DFT results

## Ti₃TaNi₁₂ (P4/mmm, No. 123)
DFT (r2SCAN) results
bare plasma frequency ωpl: 2.50 eV
rms band velocity at the Fermi level: 2.03 ×10⁵ m/s
ρλ: 18.1 ×10⁻¹⁶ Ω m²
lowest plasma frequency ωp: 2.30 eV
maximum plasma frequency: 2.60 eV
ρ × λ (best axis): 15.7 ×10⁻¹⁶ Ω m²

## Cs3ReO5 (Cmcm)
DFT (r2SCAN) results
energy separation between the two highest valence bands: 0.00 eV